Calculated properties

| formula | space group | case | theory | remark | result |
|---|---|---|---|---|---|
| tetragonal vanadium trialuminide (Al3V) | No. 139 | nearest-neighbor N_i–Va_Al pair, Al(4d) vacancy, DO22 structure | DFT-r2SCAN | - | relaxation volume V_rel calculated with a supercell of 256 lattice sites 0.5 Å3; nearest defect atom–Al distance 1.91 Å; distance from the N defect atom to the center of the vacant site 2.15 Å |
| A-lanthana | - | Cr_La defect, charge -1, spin 2, about C1 symmetry, nucleus: O with 1 Cr at 2.00 Å and 3 La at 2.34 to 2.49 Å, 2.0 Å from the atom with the most spin, mean of 2 alike | r2SCAN on HSE06 geometries | in a test radical the isotropic part was over 25% off the all-electron value | isotropic hyperfine parameter a for ¹⁷O -0.39 MHz; axial component of the ¹⁷O hyperfine tensor, (A∥ − A_iso)/2 1.30 MHz |
| mixed H/F-terminated Ge(111), made from the one-H-per-top-Ge-atom surface by replacing 2.4 H per nm² with F | - | reaction H(surface) + 1/2 F2(g) → F(surface) + 1/2 H2(g), 1.25 nm² supercell | RPBE//r2SCAN+rVV10 | r2SCAN+rVV10 missed its lab check on metals | mean energy of reaction for building up this coverage from zero -3.01 eV |
| oxygen grain-boundary diffusion along the CSL Σ5 (210)[001] symmetric tilt boundary in face-centred cubic copper | - | - | RPBE | the same calculation in r2SCAN missed its lab check | energy of O in the substitutional position above its ground-state configuration there 0.21 eV; energy of the O interstitial relative to the lowest-energy O configuration there 0.00 eV |
| cation-deficient wurtzite AlN with 2.08% of cation sites vacant to compensate Zr on 6.25% of cation sites | - | (0001) film, +3% biaxial strain, Al44Zr3N48 SQS cell, homogeneous polarization switching via the h-BN-like structure | DFT-PBEsol | the same calculation in r2SCAN+rVV10 missed its lab check; real films switch at far lower fields | intrinsic coercive field from the maximum slope of the switching path, forward 13.9 MV/cm; intrinsic coercive field from the maximum slope of the switching path, backward 14.0 MV/cm |
| product complex of the gas-phase abstraction Rh(EtCp)(CO)2 + O → Rh(cyclo[C(CHCH3)CHCHCHCH])(CO)2 + OH | - | spin multiplicity 3 | ωB97M-V//ωB97X-D3(BJ) | not checked against measurements | ΔH(298 K) relative to separated reactants -133.6 kJ mol⁻¹ |
| monoclinic hafnia | No. 14 | nearest-neighbor F_O–Nb_Hf pair, charge +1, spin 1/2, on the O site with 3 Hf at a mean 2.08 Å, about C1 symmetry, nucleus: F with 2 Hf at 2.13 to 2.25 Å and 1 Nb at 2.22 Å, part of the defect, 2.22 Å from the atom with the most spin | r2SCAN on HSE06 geometries | - | integrated spin magnetization in the atom's Voronoi volume 0.035 electrons |
| transition state of the gas-phase ligand exchange Hf(N(CH3)2)4 + BCl3 → Hf(N(CH3)2)3Cl + BCl2N(CH3)2 | - | 2-step reaction in the singlet state, step 2 | ωB97X-D3(BJ) | - | Hf–N separation for the bond that undergoes scission in the reaction 2.53 Å; Mayer bond order of the Hf–N bond broken in the reaction 0.23; B–Cl separation for the bond that undergoes scission in the reaction 2.58 Å; Mayer bond order of the B–Cl bond broken in the reaction 0.23; r_Hf–Cl (bond formed during the reaction) 2.49 Å; MBO of the Hf–Cl bond that forms in the reaction 0.76 |
| clean amorphous InGaZnO4 | - | In atom (bonded to O of the surface) of adsorbed InCp (with a ligand detached from its metal), surface coverage 0.86 nm⁻² | PBEsol ΔSCF on r2SCAN+rVV10 geometries | its lab check passed, but had no case like this; one small patch, and a learned potential made the glass; partly dissociated, with a bond stretched by over 18% | In 3d5/2 BE shift from the substrate signal 0.71 eV |
| bilayer of H-WSTe (Te-W-S from the bottom) on H-WSTe (S-W-Te from the bottom) sliding from AbA BaB to AbA CbC stacking | - | stacking listed bottom to top, anions in uppercase | DFT (LDA) | not checked against measurements | in-plane lattice parameter a constrained to the monolayer value 3.300 Å; energy barrier along the sliding pathway from the AbA BaB-stacked structure 67.25 meV per unit cell; areal energy barrier for lateral sliding out of the AbA BaB stacking order 7.132 meV/Å^2; lateral sliding barrier from the AbA CbC-stacked structure 0.08 meV per unit cell; peak interfacial shear stress for layers sliding out of the AbA BaB configuration 1262 MPa |
| sodium- and yttrium-codoped wurtzite ZnO, with 16.7% and 16.7% of cation sites occupied, respectively | - | zero external stress, random alloy modelled by one Zn32Na8Y8O48 SQS | DFT-r2SCAN | the same calculation in r2SCAN+rVV10 missed its lab check; the cell is held, and may deform if free | ion-clamped dielectric constant perpendicular to c 3.88; high-frequency dielectric constant parallel to the c axis 3.91 |
| gas-phase dissociation SeH(OSiMe3) → Se(OSiMe3) + H | - | - | ωB97M-V//ωB97X-D3(BJ) | not checked against measurements | energy required to break the bond at T = 0 K 2.93 eV |